Within r2SCAN, BaTa<sub>2</sub>Sb<sub>2</sub>O<sub>11</sub> (Cm, No. 8) (remark: doubtful) is found to have a reciprocal of the direction-averaged inverse hole effective mass of 5.976 mₑ. Ru<sub>21</sub>B<sub>6</sub>Sn<sub>2</sub> (Fm-3m, No. 225) was studied in PBEsol, where its mean atomic volume equals 12.4 Å^3/atom.